film of orthorhombic K2S3 (110) on orthorhombic Au2O3 (100)
functional: r2SCAN+rVV10
work of separation per unit area: 1.15 J/m^2
closest atomic contact across the interface: 2.29 Å
interface dipole (ID): -2.77 eV

Ni (111)/layered boron nitride-structured BN (0001)
functional: r2SCAN+rVV10
interfacial spacing d: 3.18 Å

monolayer arsenene on AuIn2(111)
functional: r2SCAN+rVV10 with HSE06 band edges
remark: this method failed a lab check: a barrier's change between two contacts, against spectra
electron injection barrier: 0.689 eV
hole injection barrier: 1.416 eV

Sc2Pt/diamond (111) contact
functional: r2SCAN with HSE06 band edges
remark: this method failed its lab check
electron injection barrier: 4.18 eV
hole injection barrier: 1.11 eV

Zr (0001)/Si2N2O (010)
functional: r2SCAN+rVV10 with HSE06 band edges
electron injection barrier: 3.20 eV

film of orthorhombic W2C (111) on fcc Cu (100)
functional: r2SCAN+rVV10
work of separation per unit area: 3.83 J/m^2
closest atomic contact across the interface: 2.07 Å
work function difference (W2C minus Cu): -0.25 eV

Im-3m Mo(100) on P21/c La2SiO5(010)
functional: r2SCAN+rVV10
closest atomic contact across the interface: 2.14 Å
interface dipole (ID): 1.20 eV

perovskite Ti3AlC (110)/ilmenite-type CaSnO3 (01-12)
functional: r2SCAN+rVV10 with HSE06 band edges
remark: this method failed a lab check: a barrier's change between two metals on one substrate
electron injection barrier: 0.41 eV
hole injection barrier: 4.39 eV

ErSi/ZnTe (110) contact
functional: r2SCAN with HSE06 band edges
remark: this method failed a lab check: a barrier's change between two contacts on one III–V crystal; this method failed a lab check: a barrier's change between two nitrides or other such compounds on Si or Ge; 4f levels left out
electron injection barrier: 0.83 eV
hole injection barrier: 1.12 eV

film of monoclinic Pd7Se2 (10-1) on cubic CsPbF3 (100)
functional: r2SCAN+rVV10
remark: this method failed a lab check: work of separation
work of separation per unit area: 0.64 J/m^2

film of rhombohedral MoB2 (10-11) on rhombohedral GeTe (11-20)
functional: r2SCAN+rVV10
closest atomic contact across the interface: 2.18 Å
interface dipole (ID): -0.06 eV

TaSi2/Si (110) contact
functional: r2SCAN with HSE06 band edges
remark: this method failed its lab check
electron injection barrier: 0.49 eV
hole injection barrier: 0.63 eV
experiment: TaSi2 on Si: Schottky barrier for electrons 0.6 eV (n-type, approximate), Schottky barrier for holes 0.52 eV (p-type)

Pmc21 AlGaN2(100) [wurtzite (11-20)] on R-3 CaPdF6(01-12)
functional: r2SCAN+rVV10 with HSE06 band edges
VBM of AlGaN2 relative to CaPdF6: 2.66 eV
CBM of AlGaN2 relative to CaPdF6: 2.61 eV

Pt7Cu/6H-SiC (0001) contact
functional: r2SCAN with HSE06 band edges
remark: this method failed its lab check
electron injection barrier: 1.70 eV
hole injection barrier: 1.21 eV

film of B2 YAg (110) on β-Ba2TiO4 (010)
functional: r2SCAN+rVV10
closest atomic contact across the interface: 2.16 Å
interface dipole (ID): 2.03 eV

triclinic HfZrO4 (110) [baddeleyite (110)]/β-Mg2V2O7 (001)
functional: r2SCAN+rVV10 with HSE06 band edges
VBM of HfZrO4 relative to Mg2V2O7: 1.38 eV
CBM of HfZrO4 relative to Mg2V2O7: 2.53 eV

Co (0001)/polar orthorhombic hafnia-structured HfO2 (210)
functional: r2SCAN+rVV10
interfacial spacing d: 1.70 Å

MoRh3/O-terminated diamond (111) contact
functional: r2SCAN with HSE06 band edges
remark: this method failed its lab check
electron injection barrier: 3.70 eV
hole injection barrier: 1.60 eV

a-LaScO3/GaN stack
functional: r²SCAN
remark: a learned potential made the glass
gate dielectric density: 5.050 g cm⁻³
ε_inf (insulator): 4.164

Pnma CaSnO3(001) on P31c Si3N4(10-10)
functional: r2SCAN+rVV10 with HSE06 band edges
VBM of CaSnO3 relative to Si3N4: -2.51 eV
CBM of CaSnO3 relative to Si3N4: -4.44 eV

Mg (0001)/TiB (210)
functional: r2SCAN+rVV10
interface separation energy: 2.08 J/m^2
W_ad (capped at 2γ_metal): 1.33 J/m^2
wetting angle θ: 0 °
interfacial spacing d: 1.91 Å

Sn (100)/Ca-ended CaZrO3 (010)
functional: r2SCAN+rVV10
interfacial spacing d: 2.63 Å

amorphous SiO2/largely crystalline HfO2 with a mixed oxide layer of 50% Lu and 50% P
functional: r2SCAN with HSE06's opening
remark: a learned potential made the glass
calculated VBM-to-CBM gap of the slab: 4.967 eV

film of CsCl-type SmRh (111) on rhombohedral Sb2Te2Se (0001)
functional: r2SCAN+rVV10
closest atomic contact across the interface: 2.61 Å
interface dipole (ID): -1.20 eV